First-principles data

Within PBEsol + SOC, Rh3Tl2S2 (space group R-3m) is found to have a temperature coefficient of resistance (TCR) at 300 K of 0.35 % per K, a volume resistivity at 77 K of 19 μΩ cm, a 8 nm wire resistivity at 300 K along the best of three axes of 98 μΩ cm, a current-weighted average electron MFP ⟨ℓ⟩ at 300 K of 2.2 nm, a Drude momentum relaxation time at 300 K of 5.9 fs and an electronic thermal conductivity κe at 300 K estimated using the Wiedemann-Franz law of 7.2 W/(m·K).

Within r²SCAN, Nb4GaSnC2 (space group P-6m2) is found to have a temperature coefficient of resistance (TCR) at 300 K of 0.40 % per K, a volume resistivity at 77 K of 3.4 μΩ cm, a 8 nm wire resistivity at 300 K along the best of three axes of 28 μΩ cm, a current-weighted average electron MFP ⟨ℓ⟩ at 300 K of 5.1 nm, a Drude momentum relaxation time at 300 K of 7.9 fs and an electronic thermal conductivity κe at 300 K estimated using the Wiedemann-Franz law of 28 W/(m·K).

AlNi2Mg3 (space group Fd-3m, no. 227) was studied in r²SCAN, where its temperature coefficient of resistance (TCR) at 300 K equals 0.38 % per K, its volume resistivity at 77 K equals 1.2 μΩ cm, its 8 nm wire resistivity at 300 K along the best of three axes equals 27 μΩ cm, its current-weighted average electron MFP ⟨ℓ⟩ at 300 K equals 15 nm, its Drude momentum relaxation time at 300 K equals 25 fs and its electronic thermal conductivity κe at 300 K estimated using the Wiedemann-Franz law equals 74 W/(m·K).

Within PBEsol + SOC, ScPt5Si (space group P4/mmm) is found to have a temperature coefficient of resistance (TCR) at 300 K of 0.36 % per K, a volume resistivity at 77 K of 2.5 μΩ cm, a 8 nm wire resistivity at 300 K along the best of three axes of 26 μΩ cm, a current-weighted average electron MFP ⟨ℓ⟩ at 300 K of 15 nm, a Drude momentum relaxation time at 300 K of 22 fs and an electronic thermal conductivity κe at 300 K estimated using the Wiedemann-Franz law of 52 W/(m·K).